Within r2SCAN+rVV10, GeIn4STe6 (P-3m1) (-3% biaxial strain in the (0001) plane, other dimensions held) is found to have a mean distance to the nearest neighbour of 2.847 Å, a shortest distance from Ge to its first shell of neighbours of 2.901 Å and a longest distance from Ge to its first shell of neighbours of 2.901 Å.
Within LC-ωPBE, Ba4Ta2O9 (P63/m) (-2.4% uniaxial strain along [1-100]) is found to have a calculated band gap of 10.89 eV.
Within DFT (LDA), HfMgTi2Sb2 (I4mm) (on the lattice of HfMgTi2Bi2) (remark: doubtful: the average over energy may be far from the value at the Fermi level itself, and can even change the other way) is found to have a density of states within about 0.2 eV of the Fermi level of 0.898 states/eV per atom.
CaV2In4 (I4/mmm, no. 139) (at the lattice parameters of CaTi2In4) was studied in DFT (LDA), where its density of states within about 0.2 eV of the Fermi level equals 0.930 states/eV per atom, its spin polarisation near the Fermi level equals -5.43 % and its largest spin moment on one atom equals 0.340 μB.
Mg6SnO8 (Fm-3m, no. 225) (under biaxial strain of +0.75% in the (001) plane) was studied in LAK, where its mean electron mass equals 0.36 m_e.
TaRhNi4 (F-43m, no. 216) was studied in DFT-PBEsol, where its Poisson's ratio (Hill average) equals 0.294, its longitudinal speed of sound in a polycrystal equals 5.946 km/s, its transverse speed of sound in a polycrystal equals 3.210 km/s and its elastic Debye temperature equals 468.5 K.
ordered Mg0.2Zn0.8S0.8Se0.2 (Imm2, no. 44) was studied in DFT-PBEsol, where its lowest optical phonon at the zone centre (negative if imaginary) equals 48.69 cm⁻¹.
Within SOGGA11, ordered Zr1.5Ti0.5CPb (P3m1, no. 156) is found to have an energy of formation of -0.90 eV/atom.
Within PBE0, SnTeS4 (P-1, no. 2) (58% unlike-species pairs, P-1 ordering) (remark: doubtful: it includes the strain energy of another functional's geometry) is found to have an energy relative to the C2/m order of -8.993 meV/atom.
CaS2C2O6F6 (R-3, no. 148) was studied in rev-vdW-DF2, where its mean electron mass equals 0.90 m_e.
ordered Zr0.5Ti2.5N4 (Cmmm, no. 65) was studied in MACE-MPA-0 (machine-learned potential), where its volume equals 10.9 Å³/atom.
Within DFT-r2SCAN, Mn3Fe2Pd (P3m1, no. 156) (remark: not the ground state) is found to have a net moment of 2.94 μB/atom.